compound & space group & case & theory & remark & result \\
\hline
YAl$_{3}$N$_{4}$ & No. 8 & lanthanum substituting for yttrium, ordered alloy, chemical potentials referenced to the elemental phases & rev-vdW-DF2 with HSE06 band edges & not checked against measurements & formation energy for E$_{F}$ in the middle of the band gap 1.80 eV; preferred defect charge q with the electron chemical potential at mid-gap 0.00 e \\
hydroxylated m-ZrO$_{2}$($\bar{1}$11) with 4.5 × 10¹⁴ bridging OH/cm² & - & reaction Si(nPr)(OMe)3 → Si(nPr)(OMe)2* + OMe* (Si(nPr)(OMe)3 = trimethoxy(propyl)silane), supercell area of 1.33 nm² & r2SCAN+rVV10 & this method missed its lab check on barriers; includes a rearrangement of the surface & activation barrier from the adsorbed state 0.62 eV \\
amorphous In-Ga-Zn oxide (In:Ga:Zn = 5:1:3) & - & O atom (bonded to 2 In and 2 Zn; 2.77 Å from the defect) at interstitial H (charge -1; as H on metal; nearest metals In at 1.8 Å, In at 2.3 Å, In at 2.4 Å, Zn at 2.7 Å and In at 3.4 Å) & r²SCAN & such values missed their lab check; a learned potential made the glass; usually not the lowest form at this charge; includes a lasting rearrangement of the glass & ¹⁷O quadrupolar coupling constant C_Q 3.57 MHz; quadrupole asymmetry parameter η 0.59 \\
extra carbon atom in an interstitial position near the SiO$_{2}$/SiC(1$\bar{1}$00) boundary (4H polytype) & - & 0.9 Å into the 4H-SiC from interface 1, bonded to 3 C at charge +2, bonded to 3 C + 1 Si at charge -4 & HSE & one site in one model; includes a wider rearrangement of the stack; the defect moves or rebonds away from this site; this method missed its lab check & vertical (+2 → +1) level relative to the valence band maximum of 4H-SiC 1.34 eV; lattice relaxation energy following the vertical +2 → +1 transition 0.80 eV; configuration-coordinate difference ΔQ between the +2 and +1 charge states 2.7 amu^½ Å \\
Ag & No. 225 & free-standing (110) slab, 1.74 nm thick,, 12 monolayers & PBEsol + non-self-consistent spin-orbit coupling on rescaled r2SCAN geometries & - & Fermi-level DOS per atom 0.291 states/(eV atom) \\
the aqueous cleavage of the Si-Si bond of Si(SiH3)F2-SiH3 (a cluster model of silicon) by HF with acetic acid & - & 3 further explicit waters, etchant at 1 mol/L, its parts already together, associative path & ωB97M-V/C-PCM//B3LYP-D4 & this method missed its lab check & Gibbs energy change ΔG for forming the prereaction complex from the separated reactants at 25 °C 23.9 kJ mol⁻¹; Gibbs activation energy ΔG‡ of TS1 measured from the separate reactants (2 H transfers with formation of the Si-F bond, 25 °C) 34.5 kJ mol⁻¹; Gibbs free energy at 25 °C of adduct intermediate Int1 referenced to the infinitely separated reactants 22.2 kJ mol⁻¹; Gibbs energy of the 2nd intermediate with respect to the infinitely separated reactants at 25 °C (bond ruptured, new group attached to the centre) 86.8 kJ mol⁻¹; relative free energy of the product complex (PC) at 25 °C, with the sum of the isolated reactants set to zero -100.6 kJ mol⁻¹ \\
cubic antiperovskite Ca3AuN & - & r2SCAN structure & HSE06 + Boltzmann transport with a constant mean free path & not checked against measurements & relative resistivity change in a transverse magnetic field (orbital effect, averaged over three axes, B times mean free path of 100 T nm) 1.0 %; relative resistivity change in a transverse magnetic field (orbital effect, averaged over three axes, B times mean free path of 1000 T nm) 35 %; orbital Δρ$_{∥}$/ρ$_{0}$ averaged over three axes at Bℓ = 100 T·nm 0.39 %; orbital Δρ$_{∥}$/ρ$_{0}$ averaged over three axes at Bℓ = 1000 T·nm 7.4 % \\
monoclinic (P21/c) HfO2 with Ga on 9.38% of the cation sites and P on 9.38% of the cation sites & - & stress-free, one quasi-random Hf26Ga3P3O64 cell & r2SCAN+rVV10 & - & effective coordination number of gallium 5.1; d$_{mean}$(Ga), bond length 1.972 Å; effective coordination number of hafnium 6.3; d$_{mean}$(Hf), bond length 2.109 Å; effective coordination number of phosphorus 4.0; d$_{mean}$(P), bond length 1.552 Å \\
anatase-type TiO$_{2}$ with Ti-site co-doping by 1 Sc and 1 Sb per 8 formula units & - & lowest-energy configuration in the search, zero-stress geometry, symmetry Cm & GGA-PBEsol & not checked against measurements & lowest zone-center optical phonon frequency of the 24-atom cell without LO-TO splitting 21 cm^-1; highest optical phonon frequency at q = 0 (24-atom cell, no non-analytical correction) 817 cm^-1 \\
the gas-phase reaction AsH2Br → AsH2 + Br & - & - & a collision-limit estimate on ωB97M(2)//PBE0-D3(BJ) & not checked against measurements & upper limit of log10 k∞ (k∞ in s⁻¹) at 200 °C -12.2; upper limit of log10 k∞ (k∞ in s⁻¹) at 300 °C -7.3; upper limit of log10 k∞ (k∞ in s⁻¹) at 400 °C -3.8 \\
LaF$_{3}$ (bulk) & P-3c1 & etch reaction LaF3(s) + HI(g) → LaF2I(g) + HF(g) & rev-vdW-DF2//r2SCAN+rVV10 & only r2SCAN+rVV10 has a lab check's verdict & total reaction energy per atom removed 4.02 eV \\
(0001)-oriented α-Al$_{2}$O$_{3}$ with a hydroxylated surface (5.1 terminal and 5.1 bridging OH sites/nm²) & - & band of the Al-O stretch of OH bonded to Al (mixed with the motion of the slab's own bonds; 7 modes per cell), simulation cell of 1.4 nm² & rev-vdW-DF2 & such values missed their lab check in r2SCAN+rVV10 & harmonic band position averaged over modes with intensities as weights 847 cm^-1 \\
CH2C(O)CHCCHC* on Ru(0001) & - & - & optB88-vdW//rev-vdW-DF2 & the same calculation in rev-vdW-DF2 missed its lab check & formation energy taking CH$_{4}$(g), H$_{2}$O(g) and H$_{2}$(g) as reference states 5.29 eV \\
gas-phase dissociative ionization e⁻ + AlMeCl → AlMe⁺ + Cl + 2 e⁻ & - & - & ωB97M-V//ωB97X-D3(BJ) & not checked against measurements & thermochemical threshold E$_{th}$(0 K) 11.24 eV \\
TaSi$_{2}$ & No. 180 & Au solute, element-rich limits at μ$_{i}$ = μ$_{i}$(pure element) or where a vacancy formation energy reaches zero, other compounds neglected & RPBE on r2SCAN geometries & the same calculation in r2SCAN missed its lab check & equilibrium E$_{a}$ for Si-vacancy-assisted diffusion from the ground-state site, Ta-rich 1.92 eV; equilibrium activation energy for diffusion by the Si vacancy mechanism, relative to its most stable site (Si-rich limit) 2.58 eV \\
amorphous InGaZnO$_{4}$ cooled from the melt at 270 K/ps & - & Ga atom (neighbours O at 1.81, 1.87 and 1.92 Å; H at 1.62 Å; nearest metal Zn at 2.68 Å; 1.62 Å from the defect) at an O vacancy holding one H (charge -1; as H on metal; the missing O was bonded to 1 In, 1 Ga and 2 Zn; nearest metals Zn at 1.7 Å, Zn at 1.8 Å, Ga at 1.8 Å, In at 2.6 Å and Zn at 3.3 Å) & HSE06 on r2SCAN geometries & such values missed their lab check; a learned potential made the glass; it may ionize in a larger cell; metals trap two of the electrons, and in HSE06 such forms are almost never as stable as charge +1 & C_Q (e²qQ/h) of ⁷¹Ga 20.5 MHz; quadrupole asymmetry parameter η 0.79 \\
gas-phase dissociative electron attachment e⁻ + Hacac → CH3C(OH)CHCO⁻ (rearranged) + CH3 & - & parent molecule: acetylacetone (enol) & B2GP-PLYP-D3(BJ)//ωB97X-D3(BJ) & not checked against measurements & thermochemical threshold E$_{th}$(0 K) 0.89 eV \\
B-substituted wurtzite GaN (16.7% cation-site substitution) & - & +1% biaxially strained (0001) film, disorder represented by a single Ga$_{40}$B$_{8}$N$_{48}$ SQS, concerted polarization flip through the flat-layered hexagonal structure & HSE06 on r2SCAN+rVV10 geometries & - & calculated band gap (at the transition state) 3.03 eV \\
Ni3Al & Pm-3m & F trapped at a vacancy of Ni, F next to 1 Al and 2 Ni & r²SCAN & run without spin, though r2SCAN would give the crystal moments; rough, from a coarse k-mesh & Ω$_{rel}$ 3.5 Å³ \\
amorphous Si$_{3}$N$_{4}$ film surface with NH$_{2}$ and NH site densities of 4.3 and 4.3 nm⁻², respectively & - & reaction N-H* + Ru(EtCp)(dmpd) → N-Ru(EtCp)* + Hdmpd (Ru(EtCp)(dmpd) = (2,4-dimethylpentadienyl)(ethylcyclopentadienyl)ruthenium) at a full inhibitor layer of acetylacetone (enol) (bound by Hacac + NH2* → C5H7O2* + NH3; 3.4 per nm²), less one molecule per cell,, supercell area of 1.16 nm² & HSE06-D3(BJ)//r2SCAN+rVV10 & not checked against measurements; its edge-sharing tetrahedra may be unusually reactive; one patch of a glass that a learned potential made; the separated products may be too high; the slab has a lower form & net reaction energy with reactants and products at infinite separation 1.75 eV \\
an isolated pair of neutral As and Rh atoms & - & lowest electronic state found, spin-unrestricted & scalar-relativistic r2SCAN & - & expectation value of the S² operator with the atoms 0.3 Å apart 6.01; expectation value of the S² operator with the atoms 0.35 Å apart 0.00; expectation value of the S² operator with the atoms 0.4 Å apart 0.00; expectation value of the S² operator with the atoms 0.45 Å apart 0.00; expectation value of the S² operator with the atoms 0.5 Å apart 2.01; expectation value of the S² operator with the atoms 0.6 Å apart 2.01 \\
the reaction AlH(CH3)* → Al(CH3)* + H* on Al/Ir-terminated IrAl(110) & - & - & harmonic transition-state theory on rev-vdW-DF2 & this method missed its lab check on barriers & lg(k$_{rev}$/s⁻¹) at 300 °C, site-normalised, unit coverages 11.0 \\
bare Co(0001) & - & ordered monolayer of the carboxylic acid C3H6O2 (R-COOH → RCOO* + ½ H2, R = ethyl), 5.44 molecules per nm², 2 per cell & rev-vdW-DF2 & this kind of calculation missed its lab check; such changes were mostly too negative & change in work function after coating (Δφ) -1.63 eV \\
boron-doped Al$_{0.75}$Sc$_{0.25}$N, hexagonal BN-like polymorph with planarity enforced, 8.33% cation-site doping & - & Al$_{32}$Sc$_{12}$B$_{4}$N$_{48}$ SQS supercell, one configuration, coherent with wurtzite (0001) at 0% biaxial strain & r2SCAN+rVV10 & not checked against measurements & energy referenced to the wurtzite film 207.1 meV per formula unit \\